Calculated properties

At the RPBE level, the Ge2Ni7Zn6 (110) surface (space group Fd-3m) shows a DFT-RPBE COOH adsorption energy of -0.74 eV, a DFT-RPBE HCOO adsorption energy of -1.11 eV and a ΔE_COOH* − ΔE_HCOO* calculated with RPBE of 0.373 eV.
At the RPBE level, the AgCr2Te4 (100) surface (space group Fd-3m) (slab: large) shows a DFT-RPBE COOH adsorption energy of 0.30 eV, a DFT-RPBE HCOO adsorption energy of -0.59 eV and a ΔE_COOH* − ΔE_HCOO* calculated with RPBE of 0.89 eV.
According to RPBE, the InNi4Sb (010) surface (space group Cmcm) has a DFT-RPBE COOH adsorption energy of -0.16 eV, a DFT-RPBE HCOO adsorption energy of -0.91 eV and a ΔE_COOH* − ΔE_HCOO* calculated with RPBE of 0.752 eV.
At the RPBE level, the gamma-Ni (111) surface shows a DFT-RPBE COOH adsorption energy of -0.49 eV, a DFT-RPBE HCOO adsorption energy of -0.86 eV and a ΔE_COOH* − ΔE_HCOO* calculated with RPBE of 0.367 eV.
At the RPBE level, the (100) surface of AgSb2 (space group C2/c) shows a DFT-RPBE COOH adsorption energy of -0.01 eV, a DFT-RPBE HCOO adsorption energy of -0.37 eV and a ΔE_COOH* − ΔE_HCOO* calculated with RPBE of 0.364 eV.
According to RPBE, the Al6Fe6Y (010) surface (space group Immm) has a DFT-RPBE COOH adsorption energy of -1.07 eV, a DFT-RPBE HCOO adsorption energy of -2.10 eV and a ΔE_COOH* − ΔE_HCOO* calculated with RPBE of 1.030 eV.
According to RPBE, Ag23Cu17 (space group P1) (remark: −0.15 eV on another face) has a DFT-RPBE COOH adsorption energy of -0.42 eV.
At the RPBE level, the Co2GeO4 (100) surface (space group Fd-3m) (remark: relaxed again into space group I4_122) shows a DFT-RPBE COOH adsorption energy of 0.05 eV, a DFT-RPBE HCOO adsorption energy of 0.55 eV and a ΔE_COOH* − ΔE_HCOO* calculated with RPBE of -0.498 eV.
At the RPBE level, the As3SiTa2 (001) surface (space group P-4m2) (slab: large) shows a DFT-RPBE COOH adsorption energy of 0.12 eV.